Calculated properties

Formula & Space group & System & Functional & Result & expt. \\
\hline
Fe2Pt3Al & Cmmm & - & r²SCAN & density 14.27 g/cm³; energy above competing phases 15 meV/atom; cohesive energy 5.57 eV/atom; states at Fermi level 0.41 per eV per atom & - \\
YMn6Ge6 & P6/mmm & - & r²SCAN & density 7.49 g/cm³; energy above competing phases 36 meV/atom; cohesive energy 3.88 eV/atom; states at Fermi level 0.26 per eV per atom & - \\
tetragonal BaCu$_{2}$O$_{2}$ (barium copper oxide) & I4$_{1}$/amd, #141 & - & r²SCAN & density 5.98 g/cm³; energy above competing phases -4 meV/atom; cohesive energy 4.60 eV/atom & - \\
monoclinic SrBi$_{2}$O$_{4}$ (strontium bismuth oxide) & C2/m, #12 & - & r2SCAN+rVV10 & density 7.59 g/cm³; energy above competing phases -23 meV/atom; cohesive energy 4.51 eV/atom & density 7.392 g/cm³ (from XRD lattice parameters) \\
cubic Ag-Zn-In compound Ag$_{3}$ZnIn & P2$_{1}$3, #198 & - & GGA-PBEsol & density 9.71 g/cm³; energy above competing phases 64 meV/atom; states at Fermi level 0.28 per eV per atom & - \\
Li4Ca3Si2N6 & C2/m & no spin & r²SCAN & density 2.86 g/cm³; cohesive energy 4.53 eV/atom & - \\
hexagonal Ca-Sc-Tl compound CaScTl & P6$_{3}$/mmc, #194 & - & r²SCAN & density 6.08 g/cm³; cohesive energy 3.09 eV/atom; states at Fermi level 0.13 per eV per atom & - \\
ScInTe2 & R-3m & - & r²SCAN & density 5.59 g/cm³; energy above competing phases 25 meV/atom; cohesive energy 3.74 eV/atom; states at Fermi level 0.10 per eV per atom & - \\
orthorhombic Ag$_{3}$AsSe$_{4}$ & Pmn2$_{1}$, #31 & - & r2SCAN+rVV10 & density 6.02 g/cm³; energy above competing phases 39 meV/atom; cohesive energy 3.00 eV/atom & - \\
cubic Pr$_{12}$Ni$_{6}$Sb (praseodymium nickel antimonide) & Im$\bar{3}$, #204 & - & r²SCAN & density 6.92 g/cm³; energy above competing phases 7 meV/atom; states at Fermi level 1.05 per eV per atom & - \\
monoclinic Nd-Mg-Co compound Nd$_{4}$Mg$_{3}$Co$_{2}$ & P2/m, #10 & - & r²SCAN & density 5.45 g/cm³; energy above competing phases 35 meV/atom; states at Fermi level 0.82 per eV per atom & - \\
KBaGdMo3O12 & C2 & - & r2SCAN+U & density 4.96 g/cm³; energy above competing phases -3 meV/atom & - \\
InNb3O9 & P21 & - & r2SCAN+rVV10 & density 5.75 g/cm³; energy above competing phases 58 meV/atom; cohesive energy 6.44 eV/atom & - \\
DyCoB4 & Pbam & - & r²SCAN & density 7.73 g/cm³; energy above competing phases -25 meV/atom; states at Fermi level 0.07 per eV per atom & - \\
tetragonal Bi$_{3}$O$_{2}$S$_{3}$ & I4/mmm, #139 & - & r2SCAN+rVV10 & density 7.63 g/cm³; energy above competing phases 31 meV/atom; cohesive energy 3.66 eV/atom & - \\
orthorhombic Sc$_{3}$Co$_{2}$Si$_{3}$ (scandium cobalt silicide) & Cmcm, #63 & - & r²SCAN & density 4.49 g/cm³; energy above competing phases 5 meV/atom; cohesive energy 5.25 eV/atom; states at Fermi level 0.40 per eV per atom & - \\
monoclinic Y$_{4}$Zn$_{2}$O (yttrium zinc oxide) & C2/m, #12 & - & r²SCAN & density 5.46 g/cm³; energy above competing phases 53 meV/atom; cohesive energy 4.28 eV/atom; states at Fermi level 0.53 per eV per atom & - \\
tetragonal P$_{3}$SeY$_{4}$ & I4/mmm, #139 & - & r²SCAN & density 4.74 g/cm³; energy above competing phases 9 meV/atom; cohesive energy 5.62 eV/atom; states at Fermi level 0.20 per eV per atom & - \\
monoclinic HfZr$_{5}$C$_{5}$ (hafnium zirconium carbide) & Cm, #8 & - & r²SCAN & density 7.37 g/cm³; energy above competing phases 1 meV/atom; cohesive energy 7.61 eV/atom; states at Fermi level 0.23 per eV per atom & - \\
cubic TiTa$_{3}$N$_{4}$ (titanium tantalum nitride) & Pm$\bar{3}$m, #221 & - & r²SCAN & density 12.96 g/cm³; energy above competing phases 263 meV/atom; cohesive energy 7.17 eV/atom; states at Fermi level 0.41 per eV per atom & - \\
InSiAs & Imm2 & - & r2SCAN+rVV10 & density 4.80 g/cm³; energy above competing phases 93 meV/atom; cohesive energy 3.66 eV/atom & - \\
rhombohedral GaPSZn & R3m, #160 & - & r2SCAN+rVV10 & density 4.16 g/cm³; energy above competing phases 22 meV/atom; cohesive energy 3.55 eV/atom & - \\
rhombohedral S$_{3}$Sb$_{8}$ & R$\bar{3}$m, #166 & - & r2SCAN+D4 & density 5.76 g/cm³; energy above competing phases 62 meV/atom; states at Fermi level 0.05 per eV per atom & - \\
orthorhombic CdMnSnO$_{4}$ (cadmium manganese tin oxide) & Imma, #74 & - & r2SCAN+U & density 6.24 g/cm³; energy above competing phases 3 meV/atom; states at Fermi level 0.04 per eV per atom & - \\
tetragonal Sr$_{4}$CdO$_{5}$ (strontium cadmium oxide) & I4/m, #87 & - & r²SCAN & density 5.54 g/cm³; energy above competing phases 19 meV/atom; cohesive energy 4.86 eV/atom & - \\
monoclinic Sm$_{2}$NiCoO$_{6}$ (samarium nickel cobalt oxide) & P2$_{1}$/c, #14 & - & r2SCAN+U & density 7.75 g/cm³; energy above competing phases -15 meV/atom & - \\
Sc2Zn15Al2 & R-3m & - & r²SCAN & density 6.51 g/cm³; energy above competing phases 8 meV/atom; cohesive energy 2.16 eV/atom; states at Fermi level 0.19 per eV per atom & - \\
MgTe & F-43m & - & r2SCAN+rVV10 & density 3.78 g/cm³; energy above competing phases -492 meV/atom; cohesive energy 3.19 eV/atom & MgTe (phase not stated): cohesive energy 2.86 eV per atom (heats of formation); MgTe (wurtzite, P63mc): density 3.85 g/cm³ \\
orthorhombic Cu$_{3}$NbSe$_{2}$Te$_{2}$ & Cmm2, #35 & - & r²SCAN & density 5.88 g/cm³; energy above competing phases 2 meV/atom; cohesive energy 3.95 eV/atom & - \\
orthorhombic SbSe$_{3}$Y & Pnma, #62 & - & r2SCAN+rVV10 & density 5.70 g/cm³; energy above competing phases 27 meV/atom; cohesive energy 4.25 eV/atom & - \\
monoclinic Mg$_{2}$FeNb$_{2}$O$_{8}$ (magnesium iron niobium oxide) & C2/c, #15 & - & r2SCAN+U & density 4.76 g/cm³; energy above competing phases 10 meV/atom & - \\
Ag2HgSiSe4 & Pc & - & r2SCAN+rVV10 & density 6.24 g/cm³; energy above competing phases 14 meV/atom; cohesive energy 3.14 eV/atom & - \\